PW91 run on CaIn2P2 [P63/mmc], (11-20) surface, 8.0 Å film finished: electron affinity (EA) = 3.6 eV
PBE run on SnGeSb₂Te₅(010) surface [Cm], 6.1 Å film (remark: doubtful: it includes the strain energy of another functional's geometry) finished: surface energy σ = 0.1 J/m^2
PET-OMat-S+D3(BJ) (machine-learned potential) run on WMoSSe₃ [Pmn2₁] finished: atomic volume = 19 Å^3/atom
PBE+D3(BJ) run on ordered In₀.₅Ga₀.₅Se [P-3m1] finished: lowest zone-centre optic mode frequency (negative when imaginary) = 17.81 cm^-1
PBEsol run on CsAg₂Cl₂I [P2₁/m] finished: total (electronic + ionic) dielectric constant = 7
PBEsol run on SnGe3 [Cm], neutral Sn-on-Ge antisite (site 2 of 9), 24-atom cell, Sn-rich finished: energy of formation = 0.1 eV
PBEsol run on Ti₂W₃CN₄ [P3m1], neutral tungsten on the titanium site (W(Ti)) (site 1 of 2), 40-atom cell finished: average DOS within approximately ±0.4 eV of the Fermi level = 0.322 states/eV per atom
PET-OMAD-S (machine-learned potential) run on NaTl-type LiZn [Fd-3m], (111) surface, 3.5 Å film finished: surface energy σ = 0.6 J/m^2
PBE run on AgCuNiSn(100) surface [Pmn2₁], 6.7 Å film finished: surface energy σ = 0.9 J/m^2
PBEsol run on CdSnAs2 [R-3m], (11-20) surface, 4.0 Å film finished: electron affinity (EA) = 4.0 eV [lab value: CdSnAs2 (I-42d): electron affinity 4.9 eV]
GFN1-xTB (tight binding) run on Si₂GeC [P-4m2] finished: average DOS within approximately ±0.4 eV of the Fermi level = 0.112 states/eV per atom, highest zone-center phonon frequency of the computed cell = 490.7 cm^-1
PBEsol run on HfTa2Si6 [C222], (001) surface, 19.9 Å film finished: average DOS within approximately ±0.2 eV of the Fermi level = 0.420 states/eV per atom
LDA run on Mg₂ZnO₃(001) surface [I4/mmm], 6.3 Å film finished: electron affinity (EA) = 2.7 eV
PBE run on InGaAl₂O₆ [Cm] finished: lattice parameter along the a axis = 12.49 Å, lattice parameter b = 3.095 Å, cell parameter along the c axis = 5.948 Å
PBEsol+D3 run on ordered Mg₀.₅Zn₀.₅Se(11-20) surface [R3m], 4.1 Å film finished: surface energy σ = 0.6 J/m^2
LDA run on BC8 Si(110) surface, 14.1 Å film, hydrogen-capped (remark: doubtful: it includes the strain energy of another functional's geometry) finished: surface energy referenced to the bulk and molecular H₂ = -0.069 J/m^2